Calculated properties

## amorphous SiO$_{2}$ film surface with an areal OH density of 4.1/nm², reaction [C2H3O2]* + HfCp(OMe)3 → OMe* + [C2H3O2]Hf(C5H5)(OMe)2 (HfCp(OMe)3 = (cyclopentadienyl)trimethoxohafnium) at a full inhibitor layer of acetic acid (bound by AcOH + OH* → C2H3O2* + H2O; 3.4 per nm²), at a gas pressure of 10 Pa, in a 1.45 nm² simulation cell
transition-state theory on ωB97M-V//r2SCAN+rVV10 results
remark: not checked against measurements; one patch of a glass that a learned potential made; the slab has a lower form; with estimated vibrations
log10(r$_{net}$ / s⁻¹) per site at 150 °C, competing reactions neglected: -3.7
log10(r$_{net}$ / s⁻¹) per site at 250 °C, competing reactions neglected: -4.0
log10(r$_{net}$ / s⁻¹) per site at 350 °C, competing reactions neglected: -4.2